When orthorhombic Cd₄HgSeTe₄ (space group Imm2) is calculated with HSE06, the average volume per atom is 34.1 Å^3/atom.
We ran PBEsol on tetragonal YSc₂Al (space group P4mm) and found that its average volume per atom is 23.3 Å^3/atom.
When orthorhombic Mg₂Cd₂S₃Se (space group Pmmm) is calculated with HSE03, the average volume per atom is 19.9 Å^3/atom.
We ran r2SCAN on monoclinic WTi₃Mo₂C₆ (space group C2/m) and found that its average volume per atom is 10.2 Å^3/atom.
When PbSnSe3 (space group C2) is calculated with PBEsol, the average volume per atom is 30.5 Å^3/atom.
We ran PBEsol on monoclinic TiNbCo₂Si₂ (space group Cm) and found that its average volume per atom is 14.5 Å^3/atom.
When tetragonal Nb₅W₃ (space group P4/mmm) is calculated with PET-OMat-S (machine-learned potential), the average volume per atom is 17.4 Å^3/atom.
We ran MACE-MPA-0+D3(BJ) (machine-learned potential) on monoclinic LuO₂ (space group C2/m) and found that its average volume per atom is 12.0 Å^3/atom.
We ran rVV10 on monoclinic Ti₂MnSe₄S₂ (space group C2/m) and found that its average volume per atom is 21.2 Å^3/atom.
When orthorhombic Ca₂HfO₄ (space group Pbam) is calculated with PET-OMat-S (machine-learned potential), the average volume per atom is 13.4 Å^3/atom.
We ran r2SCAN on orthorhombic Ca₄SbTe₂Br (space group Cccm) and found that its average volume per atom is 31.9 Å^3/atom.
We ran rev-vdW-DF2 on Ca2SOCl2 (space group C2) and found that its average volume per atom is 22.5 Å^3/atom.